Computed values

With LAK on r²SCAN geometries, we obtain for an O atom (bonded to 1 In and 2 Zn at 1.85 to 2.03 Å) in low-density a-InGaZnO4 (ρ = 5.53 g/cm³) (quenched structure 4, no defects) (remark: such values missed their lab check; a learned potential made the glass) a C_Q(¹⁷O) of 4.40 MHz.